Calculated properties

Mg3La3PdAu2 (space group P-62m, hexagonal) by MACE-MPA-0 (machine-learned potential) -> energy of formation -0.67 eV/atom
NiCuAl2 (space group P4/mmm, tetragonal), (110) surface plane, 4.1 Å thick by GGA-PBEsol -> surface energy 1.49 J/m2
Ca2NbN3 (space group C2/c, monoclinic), (100) surface plane, 9.2 Å thick by HSE06 -> ionization energy 5.03 eV
La2Rh2Ga (space group Cmce, orthorhombic), (110) surface plane, 10.1 Å thick by HSE06 (remark: doubtful: it includes the strain energy of another functional's geometry) -> surface energy 1.12 J/m2
TaNb2 (space group Cmmm, orthorhombic) by GGA-PBEsol -> energy of formation 0.00 eV/atom
Sr2Ga3 (space group Cmcm), (001) surface, 10.8 Å film by HSE06 -> calculated band gap 0.00 eV
La4GeP2Se (space group P2/m, monoclinic), neutral point defect O_i, 32-atom host supercell by r2SCAN+SOC -> density of states within about 0.4 eV of the Fermi level 0.261 states/eV per atom
Pd2Au2Al (space group I4/mmm, tetragonal), point defect Sn_Al, 1-in-5 replacement by GGA-PBEsol -> density of states within about 0.4 eV of the Fermi level 0.320 states/eV per atom
LaIrSn3 (space group I4mm), (100) surface, 7.1 Å film by HSE06 -> calculated band gap 0.00 eV
Hf4ZrSe8Te2 (space group Cm), sheet, 2 layers by rVV10 -> calculated band gap 0.00 eV
rubidium tin trichloride (RbSnCl3) (space group P21/m, monoclinic), (100) surface plane, 5.5 Å thick by HSE06 -> ionization energy 7.03 eV
SrZn2Ge2 (space group P4/nmm), (100) surface, 8.7 Å film by r2SCAN+SOC -> work function 3.79 eV
Pd4P (space group I41/a, tetragonal), (110) surface plane, 3.6 Å thick by GGA-PBEsol -> work function 4.82 eV
ordered Zr0.4Ti0.6N (space group Immm, orthorhombic), (010) surface plane, 8.8 Å thick by SG4 -> work function 2.40 eV
YCuSTe (space group P21/c, monoclinic) by HSE06 -> shear modulus (Hill average) 26.80 GPa, Young's modulus (Hill average) 70.79 GPa, Poisson's ratio (Hill average) 0.321, longitudinal speed of sound in a polycrystal 4.118 km/s, transverse speed of sound in a polycrystal 2.115 km/s, elastic Debye temperature 253.1 K
BaMg, (101) film, about 12 Å thick by HSEsol+SOC -> work function 2.48 eV
BaPd2SnSb (space group P21/m), (010) surface, 4.7 Å film by PET-OMat-S (machine-learned potential) -> surface energy 0.56 J/m2
4H-silver, point defect Sc_Ag (site 2 of 2), 1-in-36 replacement by r²SCAN (remark: doubtful: the k-mesh, or the interpolation on it, may be too coarse) -> density of states within about 0.4 eV of the Fermi level 0.287 states/eV per atom
SrHOI (space group Pnma, orthorhombic), (010) surface plane, 4.2 Å thick by r2SCAN+D3(BJ) -> ionization energy 6.40 eV
Co2NiSi3, (11-20)-oriented slab, film thickness ~8 Å, {110}-oriented with respect to the parent cubic axes, Mn in place of the outermost Co by LDA -> work function 5.01 eV
Au3GeSb (space group P-1, triclinic) by MACE-MPA-0 (machine-learned potential) (remark: doubtful; without LO-TO splitting) -> top optical phonon 170 cm-1
ordered HfS1.25Te0.75 (space group Pm, monoclinic), neutral point defect Vac_S (site 1 of 5), 24-atom host supercell by r2SCANh -> calculated widest gap near the Fermi level 0.457 eV, calculated gap between filled and empty levels 0.457 eV
La3ZnAl3Si2 (space group P-62m, hexagonal) by LDA (remark: doubtful: it includes the strain energy of another functional's geometry) -> energy of formation -0.53 eV/atom
TiIrO4 (space group I41md), (110) surface, 6.9 Å film by v2-sregTM -> work function 6.48 eV